The reaction Zr(CH3)3* + F* → Zr vacancy + ZrF(CH3)3(g) at a top Zr atom (originally bonded to 6 F; already out on the surface, 6.4 Å from its lattice site) on fluorinated monoclinic ZrO2(-111), with 18.0 F per nm² (in a rebuilt form of the surface, 1.33 nm² cell) was studied in HSE06-D3(BJ)//r2SCAN+rVV10 (remark: not checked against measurements; the last uptake includes an O atom's return to its site; the surface has many rebuilt forms, and lower ones may exist; the surface is metastable, as it has a lower form), where its desorption energy (E$_{des}$) of the etch product equals 2.32 eV.
The reaction Al(SCH3)* + 2 F* → Al vacancy + AlF2(SCH3)(g) at a top Al atom (originally bonded to 6 F) on α-AlF$_{3}$(01$\bar{1}$2) at its sixfold-coordinated site (1.92 nm² cell) was studied in HSE06-D3(BJ)//r2SCAN+rVV10 (remark: not checked against measurements), where its desorption energy (E$_{des}$) of the etch product equals 5.27 eV.
Within r2SCAN+rVV10, the reaction Sc(en)* + 3 F* → Sc vacancy + ScF3(en)(g) (en = ethylenediamine) at a top Sc atom (originally bonded to 5 F) on ScF3(100) at its fivefold site (1.62 nm² cell) (remark: not checked against measurements; includes a rearrangement of the surface; the vacancy's form may be peculiar to r2SCAN+rVV10) is found to have a desorption energy (E$_{des}$) of the etch product of 5.79 eV.
The reaction Zr(CF3COO)2* + 2 F* → Zr vacancy + ZrF2(CF3COO)2(g) at a top Zr atom (originally bonded to 6 F) on β-ZrF$_{4}$(100) surface (1.54 nm² cell) was studied in RPBE//r2SCAN+rVV10 (remark: not checked against measurements), where its desorption energy (E$_{des}$) of the etch product equals 0.41 eV.